Computed values

formula	space group	theory	energy of mixing from InGaO3 and InAlO3 in the Cmc21 structure [meV/atom]
monoclinic ordered InAl0.5Ga0.5O3	Cm, monoclinic	RPA@r2SCAN	1.874